DFT results

Within r2SCAN-D4//ωB97X-D3(BJ), electron-impact ion-pair formation from gas-phase ZnClBr giving ZnBr⁺ and Cl⁻ (remark: not checked against measurements) is found to have a thermochemical threshold energy at 0 K of 9.64 eV.